Calculated properties

The band of the rock of CH3 bonded to Si (mixed with the antisymmetric Si-C stretch of CH3 bonded to Si; the 2nd highest in wavenumber of 3 such; 6 modes per cell) on SiO2 (amorphous, surface OSiMe3: 2.1 nm⁻², surface OH: 2.1 nm⁻²) (slab model with a cell area of 1.5 nm²) was studied in r2SCAN+rVV10 (remark: such values missed their lab check in r2SCAN+rVV10; one small patch, and a learned potential made the glass), where its harmonic frequency ω of the band's lowest-frequency mode equals 763 cm-1 and its harmonic wave number of the uppermost mode in the band equals 775 cm-1. Within r2SCAN+rVV10, the band of the rock of CH2 bonded to C and Si (mixed with the symmetric Si-O stretch of O bonded to C and Si; 2 modes per cell) at the reacting site after the step Si-H* + Si(nPr)(OMe)3 → Si-Si(nPr)(OMe)2* + MeOH on Si(100)-(2×1)-H phase with all dimers doubly occupied as H–Si–Si–H (slab model with a cell area of 1.2 nm²) (remark: the product may have lower forms) is found to have a harmonic frequency ω of the band's lowest-frequency mode of 672 cm-1 and a harmonic wave number of the uppermost mode in the band of 701 cm-1. The band of the scissor of NH2 bonded to Si (6 modes per cell) at the reacting site after the step N-H* + MoCl5 → N-MoCl4* + HCl on β-Si3N4(0001) (NH2: 6.0 nm⁻², NH: 6.0 nm⁻²) (slab model with a cell area of 1.5 nm²) was studied in r2SCAN+rVV10 (remark: such values missed their lab check in r2SCAN+rVV10; the product may have lower forms), where its harmonic frequency ω of the band's lowest-frequency mode equals 1534 cm-1 and its harmonic wave number of the uppermost mode in the band equals 1556 cm-1. The band of the skeletal bend at CH bonded to two C (mixed with the skeletal bend at C bonded to two C and N; the 2nd highest in wavenumber of 3 such; 2 modes per cell) at the reacting site after the step OH* + aniline → NHPh* + H2O on hydroxylated monoclinic HfO2(-111), with 2.3 terminal OH and 2.3 bridging OH per nm² (1.3 nm² cell) was studied in r2SCAN+rVV10 (remark: such values missed their lab check in r2SCAN+rVV10; the product may have lower forms), where its harmonic frequency ω of the band's lowest-frequency mode equals 597 cm-1 and its harmonic wave number of the uppermost mode in the band equals 631 cm-1. Within r2SCAN+rVV10, the band of the Ge-H stretch of GeH bonded to three Ge (2 modes per cell) at the reacting site after the step GeH4(g) → GeH3* + H* (at two bonded surface atoms (bare Ge and bare Ge)) on otherwise H-terminated Ge(110) (slab model with a cell area of 1.4 nm²) (remark: the product may have lower forms) is found to have a harmonic frequency ω of the band's lowest-frequency mode of 2039 cm-1 and a harmonic wave number of the uppermost mode in the band of 2044 cm-1. The band of the antisymmetric Si-H stretch of SiH3 bonded to O (2 modes per cell) at the reacting site after the step O-H* + SiH3(NSi2H6) → O-SiH3* + disilazane on surface-hydroxylated α-Al2O3(0001) with bridge-bonded OH at an areal density of 15.3 nm⁻² (slab model with a cell area of 1.4 nm²) was studied in r2SCAN+rVV10 (remark: such values missed their lab check in r2SCAN+rVV10; the product may have lower forms), where its harmonic frequency ω of the band's lowest-frequency mode equals 2165 cm-1 and its harmonic wave number of the uppermost mode in the band equals 2186 cm-1.